Calculated properties

Compound, Space group, Case, Functional, Strong-absorption onset (α = 10 μm⁻¹) [eV], 589 nm reflectivity [%], Optical constant n at 589 nm, Im(ñ) at 589 nm, Optical constant n at 193 nm, Im(ñ) at 193 nm
Al4Ga2As3Sb3, #156, -, r²SCAN, 2.189, 35.13, 3.869, 0.391, 1.101, 2.539
IrAsTe, #29, -2.25% uniaxial strain parallel to [010], TASK, 2.225, 43.30, 4.831, 0.285, 2.019, 2.691